First-principles data

Task: estimate the PBEsol result for Ba2SmCu3O7 (space group Pmmm).
Answer: electronic density of states near the Fermi level (within about 0.4 eV) 0.660 states/eV per atom and spin polarization near EF 55.01 %

Measurements on unstrained Cs2TeCl6 (K2PtCl6 type, Fm-3m) find a density of 3.501 g/cm³ (298 K, pycnometry in toluene).
Task: estimate the PBE result for vacancy-ordered double perovskite Cs₂TeCl₆ (space group Fm-3m) (-1.6% uniaxial strain along [110]).
Answer: density ρ 3.251 g/cm3, avg. NN distance rNN 2.828 Å, min. Te–1NN distance 2.564 Å, maximum first-shell bond length around tellurium 2.568 Å and average strain perpendicular to the loading direction 0.425 %